## TiRh3H (No. 221), (111) facet
r²SCAN+rVV10 results
surface formation energy: 2.55 J m-2

## face-centered cubic aluminum
PBE surface energies in the Wulff construction results
percentage of {100} facets: 15.2 %
area fraction of the dominant facets: 52.7 %

## PaRu3B (Pm-3m)
r²SCAN results
theoretical density: 12.45 g/cm^3
formation energy ΔEcp relative to the most competing phases: -37 meV/atom
cohesive energy (E_coh): 6.92 eV atom⁻¹
electronic density of states at the Fermi level N(EF): 0.33 per eV per atom

## Ta4N5 (I4/m)
PBE results
volume: 11.3 Å³/atom